First-principles data

Compound, Space group, Functional, Density [g/cm³], Energy above competing phases [meV/atom], Cohesive energy [eV/atom]
MgGe4Se2, "R-3m, No. 166", r2SCAN+rVV10, 4.85, 10, 3.84